First-principles data

RPBE + harmonic transition-state theory on rescaled r2SCAN geometries and vibrations gives F migration by the interstitial mechanism in ZrN (space group Fm-3m) (remark: not checked against measurements) a log₁₀ D (D in m²/s) at 100 °C of -27.1, a log₁₀ D (D in m²/s) at 400 °C of -17.8, a log₁₀ D (D in m²/s) at 800 °C of -13.4, a diffusion activation energy Q (from the slope of the Arrhenius plot at 400 °C) of 1.55 eV and a log₁₀[D₀/(m² s⁻¹)] at 400 °C of -6.2.

RPBE + harmonic transition-state theory on rescaled r2SCAN geometries and vibrations gives an additional F atom in a-Ta2N (neglecting quantum-mechanical tunneling, mean for the set of cells) (remark: not checked against measurements; a cell of the glass isn't fully settled; a most stable site has a host atom moved to another place, and a lower one may have been missed; for H in metallic glasses such barriers are mostly above the measured ones; a learned potential made the glass; may be off by several orders of magnitude) a log10 diffusivity (m²/s, 25 °C) of -52.7, a log10 diffusivity (m²/s, 100 °C) of -43.5 and a log10 diffusivity (m²/s, 400 °C) of -27.1.

PBEsol + harmonic transition-state theory on rescaled r2SCAN geometries and vibrations predicts that diffusion of interstitial B in tantalum nitride (space group P-6m2) (at rest B takes a site of N and pushes that atom out, in the slowest direction, along [001]) (remark: not checked against measurements; the path seems to pass a lower site, so the real barrier is higher; most of the impurity would be trapped at vacancies, so a measured diffusivity would be lower; reaching this path from the most stable site may cost more) has a log₁₀ D (D in m²/s) at 100 °C of -48.5, a log₁₀ D (D in m²/s) at 400 °C of -29.5, a log₁₀ D (D in m²/s) at 800 °C of -20.7, a diffusion activation energy Q (from the slope of the Arrhenius plot at 400 °C) of 3.15 eV and a log₁₀[D₀/(m² s⁻¹)] at 400 °C of -5.9.

PBEsol + harmonic transition-state theory on rescaled r2SCAN geometries and vibrations gives an additional Cl atom in a-Ti37Al27C36 (neglecting quantum-mechanical tunneling, mean for the set of cells) (remark: not checked against measurements; a site's energy may be too low, if the glass itself settled; a most stable site has a host atom moved to another place, and a lower one may have been missed; mostly host atoms move at a saddle, so the prefactor is poor; for H in metallic glasses such barriers are mostly above the measured ones; a learned potential made the glass; may be off by several orders of magnitude) a log10 diffusivity (m²/s, 25 °C) of -47.3, a log10 diffusivity (m²/s, 100 °C) of -39.2 and a log10 diffusivity (m²/s, 400 °C) of -24.9.